With r²SCAN, we obtain for SrB4O7 [Pmn21] a total (electronic + ionic) dielectric constant of 9.
With r²SCAN, we obtain for orthorhombic AgPtPS2 [Cmc2_1] a total (electronic + ionic) dielectric constant of 17.
With r2SCAN and r2SCAN+rVV10, we obtain for YO(NO3) [Pcca] a total (electronic + ionic) dielectric constant of 9.
Calculations on BaIn2Si3O10 [P21/m] with r²SCAN yield a total (electronic + ionic) dielectric constant of 9.
Calculations on tetragonal Zr2Pt2GaSb (zirconium platinum gallium antimonide) [I-42d] with r²SCAN yield a total (electronic + ionic) dielectric constant of 20.
Calculations on orthorhombic CsNaGeF6 [Pbcm] with r²SCAN yield a total (electronic + ionic) dielectric constant of 6.
With r2SCAN and r2SCAN+rVV10, we obtain for tetragonal CuZn2GaTe4 (copper zinc gallium telluride) [I-42m] a total (electronic + ionic) dielectric constant of 12.
Calculations on orthorhombic Ga2Te3 (gallium telluride) [Imm2] with r2SCAN and r2SCAN+rVV10 yield a total (electronic + ionic) dielectric constant of 12.
With r²SCAN, we obtain for trigonal CaSbAsO6 [P-31c] a total (electronic + ionic) dielectric constant of 10.
Calculations on brannerite CdV2O6 with r²SCAN yield a total (electronic + ionic) dielectric constant of 19.
With r²SCAN, we obtain for rhombohedral K4Ru(NO2)6 [R-3] a total (electronic + ionic) dielectric constant of 6.
Calculations on cubic ZnCoFe4O8 (zinc cobalt iron oxide) [F-43m] with r2SCAN+U and HSE06 yield a total (electronic + ionic) dielectric constant of 15.
Calculations on monoclinic Na2CN2 [C2/m] with r²SCAN yield a total (electronic + ionic) dielectric constant of 6.
Calculations on monoclinic AgB4O6F [C2] with r²SCAN yield a total (electronic + ionic) dielectric constant of 5.
Calculations on cubic Ba2AuAs (barium gold arsenide) [Fm-3m] with r2SCAN and r2SCAN+rVV10 yield a total (electronic + ionic) dielectric constant of 30.
With r2SCAN and HSE06, we obtain for monoclinic SrGeRuO5 [C2/c] a total (electronic + ionic) dielectric constant of 15.